Task: estimate the DD-PBE0 on HSE06 geometries result for Li on Al's site next to Mg on Al's site in wurtzite AlN [P63mc] (charge -1, spin 1, about Cs symmetry, nucleus: Al with 4 N at 1.84 to 1.90 Å, 3.87 Å from the atom with the most spin, mean of 2 alike).
Answer: e²qQ/h of ²⁷Al 5.52 MHz and atomic spin population (Voronoi partitioning) -0.002 electrons